DFT results

Formula	Space group	System	Theory	Result	experiment
tetragonal SrRh2Zn2	I4/mmm	(100) slab, 6.4 Å thick	r2SCAN+D3(BJ)-ATM	specific surface energy 1.4 J/m2	-
orthorhombic Cd2ZnSSe2	Cmc2_1	(110) slab, 18.6 Å thick	GAM	E_vac − E_VBM 5.4 eV	-
tetragonal B4C2SeS	I-4	-	LAK	calculated bandgap 1.7 eV	-
4H hexagonal elemental silver	-	(11-20) slab, 7.2 Å thick	DFT-PBEsol	calculated bandgap 0.0 eV	bulk Ag (Fm-3m): band gap 0 eV (a metal, no gap)